## Ge₃Si₇ (Cm, monoclinic), +2.4% uniaxial strain along [100]
DFT-PBE results
m_h* (harmonic average over directions): 0.174 m_e
E_strain: 5.520 meV atom⁻¹
stress along the uniaxial loading direction (positive for tension): 3.446 GPa

## NaLaTi₂O₆ (Amm2, orthorhombic), on the lattice of NaLaHf2O6
DFT-PBEsol results
m_h* (harmonic average over directions): 1.458 m_e

## Sc2GaAl3N6 (Cm), -1% uniaxial strain along [100]
DFT-PBEsol results
m_h* (harmonic average over directions): 0.609 m_e
E_strain: 0.917 meV atom⁻¹
stress along the uniaxial loading direction (positive for tension): -3.010 GPa

## rock-salt RbBr, +2% biaxial strain in the (001) plane
DFT-PBE results
m_h* (harmonic average over directions): 1.627 m_e
E_strain: 2.892 meV atom⁻¹
avg. in-plane stress (+ = tension): 0.515 GPa